At the PBEsol on HSE06 geometries level, the Si_Ga–N_As pair in zinc-blende AsGa (charge 0, spin 1/2, about Cs symmetry, nucleus: Ga with 4 As at 2.45 to 2.48 Å, 7.59 Å from the atom with the most spin, mean of 2 alike) (remark: this charge is never the stable one; probably depends on the cell's size; rough, as it's sensitive to the k-mesh; the isotropic part lacks core polarization) shows an A_iso(⁶⁹Ga) of 144 MHz and a Ga-69 dipolar hyperfine constant A_dip (A∥ = A_iso + 2A_dip) of 2.35 MHz.

At the HSE level, the Zn_Ga–F_O pair in monoclinic Ga₂O₃ (charge +1, spin 1/2, on the Ga site with 4 O at a mean 1.84 Å and the O site with 3 Ga at a mean 1.91 Å, about C1 symmetry, nucleus: Ga with 4 O at 1.82 to 1.90 Å, 1.9 Å from the atom with the most spin) (remark: the isotropic part lacks core polarization) shows an A_iso(⁶⁹Ga) of -60.7 MHz and a Ga-69 dipolar hyperfine constant A_dip (A∥ = A_iso + 2A_dip) of -0.96 MHz.

According to r2SCAN on HSE06 geometries, the Mn_Ga–Al_Ga pair in wurtzite GaN (charge 0, spin 2, about Cs symmetry, nucleus: Ga with 4 N at 1.94 to 1.95 Å, 3.2 Å from the atom with the most spin, mean of 2 alike) (remark: the isotropic part lacks core polarization; in a test radical the isotropic part was over 25% off the all-electron value) has an A_iso(⁶⁹Ga) of 20.3 MHz and a Ga-69 dipolar hyperfine constant A_dip (A∥ = A_iso + 2A_dip) of 1.34 MHz.

At the PBEsol on HSE06 geometries level, Cd on Ga's site next to Cd on Ga's site in zinc-blende GaP (F-43m) (charge -1, spin 1/2, about C2v symmetry, nucleus: Ga with 4 P at 2.33 to 2.37 Å, 4.48 Å from the atom with the most spin, mean of 4 alike) (remark: the isotropic part lacks core polarization) shows an A_iso(⁶⁹Ga) of -13.5 MHz and a Ga-69 dipolar hyperfine constant A_dip (A∥ = A_iso + 2A_dip) of -0.50 MHz.

According to r2SCAN on HSE06 geometries, the V_Al–Ga_Al pair in 2H-AlN (charge -2, spin 1/2, about Cs symmetry, nucleus: Ga with 4 N at 1.91 to 1.95 Å, part of the defect, 1.92 Å from the atom with the most spin) (remark: the isotropic part lacks core polarization; in a test radical the isotropic part was over 25% off the all-electron value) has an A_iso(⁶⁹Ga) of -92.1 MHz and a Ga-69 dipolar hyperfine constant A_dip (A∥ = A_iso + 2A_dip) of 3.19 MHz.

According to DD-PBE0 on HSE06 geometries, the Hᵢ–Ga_Hf pair in ordered Hf₀.₅Zr₀.₅O₂ (No. 7) (polar orthorhombic phase, Hf and Zr in alternate (001) planes, charge -1, spin 1/2, about C1 symmetry, nucleus: Ga with 3 O at 1.87 to 1.99 Å and 1 H at 1.90 Å, part of the defect and with the most spin) (remark: this charge is never the stable one; the isotropic part lacks core polarization) has an A_iso(⁶⁹Ga) of 4652 MHz and a Ga-69 dipolar hyperfine constant A_dip (A∥ = A_iso + 2A_dip) of 76.5 MHz.

At the r2SCAN on HSE06 geometries level, the Ga_Al–Cl_O pair in corundum (Al₂O₃) (charge 0, spin 1/2, about C1 symmetry, nucleus: Ga with 3 O at 1.90 to 2.03 Å and 1 Cl at 2.43 Å, part of the defect and with the most spin) (remark: this charge is never the stable one; the isotropic part lacks core polarization; in a test radical the isotropic part was over 25% off the all-electron value) shows an A_iso(⁶⁹Ga) of 8671 MHz and a Ga-69 dipolar hyperfine constant A_dip (A∥ = A_iso + 2A_dip) of 6.39 MHz.